Ag6Cr2O8BrCl in P4mm by LDA (remark: doubtful: the cell and its end members may not have kept one structure) => Ag3CrO4Cl–Ag3CrO4Br mixing energy (P4/nmm endmembers as reference) 0.697 meV atom⁻¹